Simulation summary

According to DFT (PBEsol), the band of the Si-H stretch of SiH bonded to Ge and two Si (one mode per cell) at the reacting site before the step GeH3* → GeH* + H2(g) (at two bonded surface atoms (Ge-GeH3 and Ge-H)) on otherwise H-terminated Si(110) (1.3 nm² cell) has an average length of the bonds undergoing the stretching vibration of 1.508 angstrom. According to DFT (PBEsol), the band of the symmetric Al-O stretch of OH bonded to two Al (mixed with the skeletal bend at Al bonded to five O; one mode per cell) on a-Al₂O₃ terminated by OH at an areal density of 7.2 nm⁻² (1.1 nm² cell) (remark: one small patch, and a learned potential made the glass) has an average length of the bonds undergoing the stretching vibration of 1.839 angstrom. According to DFT (PBEsol), the band of the symmetric N-H stretch of weakly hydrogen-bonded NH2 bonded to Si (2 modes per cell) at the reacting site after the step N-H* + Hf(MeCp)2Me(OMe) → N-Hf(MeCp)2(OMe)* + CH4 on β-Si₃N₄(0001) with 6.0 NH₂/nm² and 6.0 NH/nm² (1.5 nm² cell) (remark: the product may have lower forms) has an average length of the bonds undergoing the stretching vibration of 1.024 angstrom. According to r2SCAN+rVV10, the band of the O-H stretch of hydrogen-bonded OH bonded to two Hf (the higher in wavenumber of 2 such; one mode per cell) at the reacting site after the step O-H* + Hf(OMe)4 → O-Hf(OMe)3* + MeOH on hydroxylated (1̄11) face of monoclinic-phase HfO₂ with singly coordinated OH at 2.3 nm⁻² and bridging OH at 2.3 nm⁻² (1.3 nm² cell) (remark: the product may have lower forms) has an average length of the bonds undergoing the stretching vibration of 0.979 angstrom, a Cartesian interatomic force constant along the bond of 41.7 eV/Å² and a hydrogen-bonding distance r(H···O) of 1.97 angstrom. According to rev-vdW-DF2, the band of the Si-O stretch of OH bonded to Si (mixed with the motion of the slab's own bonds; the lower in wavenumber of 2 such; one mode per cell) at the reacting site before the step O-H* + SiH2I2 → O-SiH2I* + HI on amorphous SiO2 with 4.1 OH per nm² (1.5 nm² cell) (remark: one small patch, and a learned potential made the glass) has an average length of the bonds undergoing the stretching vibration of 1.649 angstrom. According to rev-vdW-DF2, the band of the Ge-S stretch of SH bonded to Ge (one mode per cell) at the reacting site after the step H2S(g) → SH* + H* (at two bonded surface atoms (bare Ge and bare Ge)) on otherwise H-covered Ge(110) (1.4 nm² cell) (remark: the product may have lower forms) has an average length of the bonds undergoing the stretching vibration of 2.274 angstrom. At the rev-vdW-DF2 level, the band of the Al-F stretch of F bonded to Al (3 modes per cell) on AlN(0001), with three F for every four top Al atoms (1.0 nm² cell) (remark: the slab has an unscreened polarization field) shows an average length of the bonds undergoing the stretching vibration of 1.689 angstrom. According to r2SCAN+rVV10, the band of the symmetric Ru-F stretch of F bonded to three Ru (one mode per cell) at the reacting site before the step F* + H* → HF (earlier: HF dissociates at a bond to H) on adsorbate-free Ru(0001) (1.0 nm² cell) has an average length of the bonds undergoing the stretching vibration of 2.251 angstrom and a Cartesian interatomic force constant along the bond of 2.1 eV/Å².